Simulation summary

tetragonal ordered AlSb0.5P0.5 (No. 122), interstitial Ag (Ag_i)
functional: r2SCAN, against HSE06's band edges
depth of the donor charge transition level from the CBM: 0.23 eV
deepest defect level measured from the nearest band edge: 0.23 eV

YGa24Al7N32 (P1)
functional: r2SCANh
calculated energy gap: 3.59 eV

tetragonal Ge1 La1 Mg1 Si1 (No. 141), interstitial He (He_i)
functional: r²SCAN
binding energy Eb of one inserted He atom: -1.82 eV
ΔV_rel(He_i): 8.1 Å^3
change in the cell's net magnetic moment due to a single helium interstitial: 0.00 μB

triclinic Ag2 Cu1 O4 Sb1 (No. 1)
functional: the study of doping limits (r2SCAN, against HSE06's band edges)
n-type doping limit (E_CBM − EF): 0.06 eV

Rb2CaF4 (I4/mmm)
functional: HSE
calculated energy gap: 8.06 eV

tetragonal Cu1 Fe3 Hf4 (No. 123)
functional: r²SCAN
volumetric mass density: 12.35 g/cm³
energy above the convex hull of competing phases: 71 meV per atom
atomisation energy per atom: 5.55 eV per atom
DOS(EF): 0.55 per eV per atom

cubic Ir7 Zr1 (No. 225)
functional: r²SCAN
cell volume per atom: 14.8 Å³/atom

monoclinic Ag3 Br6 Gd1 (No. 5)
functional: r2SCAN+rVV10
cell volume per atom: 28.0 Å³/atom

rhombohedral Cu3 Lu1 Pt2 (No. 160), (11-20) surface
functional: r2SCAN+rVV10
surface energy: 2.05 J/m^2

tetragonal Cd1 Hg1 Mg2 Se4 (No. 121)
functional: r2SCAN+rVV10, without spin-orbit coupling, averaged at 300 K, over all directions
direction-averaged hole mass: 0.92 m₀

rhombohedral Bi8 S3 (No. 166)
functional: r2SCAN+rVV10
magnetic moment: 0.00 μB per atom

tetragonal Cd1 Mg1 Te4 Zn2 (No. 121)
functional: r2SCAN+rVV10
volumetric mass density: 5.22 g/cm³
energy above the convex hull of competing phases: 17 meV per atom
atomisation energy per atom: 2.70 eV per atom